Computed values

At the a mean-field microkinetic model on RPBE//rev-vdW-DF2 (worse than guessing on published processes) level, thermal CoSi$_{2}$ ALD on Si-terminated CoSi$_{2}$(111) with Co(iPr2DAD)2 as the cobalt source and Si$_{2}$H$_{6}$ as the subsequent co-reactant (doses: 10 Pa for 2 s then 100 Pa for 10 s, with 5 s purges, iPr-dad: 1,4-diisopropyl-1,4-diazabutadiene) (remark: this model missed its lab check; growth from the precursor alone may be false; the model has no sink for the precursor's carbon, so any that stays limits growth; no growth of CoSi2; that may be false, as this functional puts deposition too far uphill) shows a net Co GPC at 100 °C of 0.00 atoms/nm², a net Si GPC at 100 °C of 0.00 atoms/nm², a net Co GPC at 200 °C of 0.00 atoms/nm², a net Si GPC at 200 °C of 0.00 atoms/nm², a net Co GPC at 300 °C of 0.00 atoms/nm² and a net Si GPC at 300 °C of 0.00 atoms/nm².

According to a mean-field microkinetic model on RPBE//rev-vdW-DF2 (worse than guessing on published processes), thermal ALD of CoSi on Co/Si-terminated CoSi(100) from Co(Me-amd)2, then SiH4, then H2 (doses: 10 Pa for 2 s then 100 Pa for 10 s then 100 Pa for 10 s, with 5 s purges, Me-amd: N,N'-dimethylacetamidinate) (remark: this model missed its lab check; growth from the precursor alone may be false; the precursor already loosens a ligand as it lands; the model has no sink for the precursor's carbon, so any that stays limits growth; unlimited, CVD-like growth from an endless supply of gas, off the film's composition, with solid C favoured; the amount may depend on the film's assumed reach) has a net Co GPC at 200 °C of 290 atoms/nm² and a net Si GPC at 200 °C of 580 atoms/nm².